GGA-PBEsol run on ordered ZrTaSi0.5Ge0.5 (space group Imma), -1% biaxial strain in the (001) plane finished: density of states within about 0.4 eV of the Fermi level = 0.397 states/eV per atom, energy relative to the unstrained cell = 4.214 meV/atom, mean in-plane stress, positive in tension = -3.933 GPa
GGA-PBEsol run on Sr2CaRuO6 (space group I4/m) finished: density of states within about 0.4 eV of the Fermi level = 0.378 states/eV per atom, spin polarisation near the Fermi level = 60.08 %, highest zone-centre vibration of the computed cell = 745.3 cm⁻¹, largest spin moment on one atom = 1.056 μB